r2SCAN meta-GGA predicts that RbLaPd2H6 (space group C2/c) has a formation energy of -0.40 eV per atom. r2SCAN meta-GGA predicts that tetragonal RhPt2Ag (space group P4/mmm, no. 123) has a formation energy of -0.01 eV per atom. r2SCAN meta-GGA gives orthorhombic Mg8Ag2Al (space group Imm2, no. 44) a formation energy of -0.06 eV per atom. r2SCAN meta-GGA gives orthorhombic LaIr2Zn5 (space group Immm, no. 71) a formation energy of -0.39 eV per atom. r2SCAN+rVV10 gives monoclinic C8H5FeNO2S (space group P2_1/m, no. 11) a formation energy of -0.14 eV per atom. r2SCAN+rVV10 gives monoclinic Bi5O7I a formation energy of -1.31 eV per atom. r2SCAN meta-GGA predicts that monoclinic V3Ni6Ga (space group P2_1/m, no. 11) has a formation energy of -0.22 eV per atom. r2SCAN meta-GGA gives rhombohedral Sc3Ni4Zn (space group R-3m, no. 166) a formation energy of -0.41 eV per atom. r2SCAN meta-GGA predicts that cubic copper palladium nitride (space group Pm-3m, no. 221) has a formation energy of 0.05 eV per atom. r2SCAN+rVV10 gives orthorhombic Ba2MgTe3 (space group Pnma, no. 62) a formation energy of -1.76 eV per atom. r2SCAN meta-GGA gives tetragonal BaAl2Ge2 (space group I4/mmm, no. 139) a formation energy of -0.48 eV per atom. r2SCAN meta-GGA predicts that orthorhombic Zr6Ir5Cu (space group Immm, no. 71) has a formation energy of -0.77 eV per atom.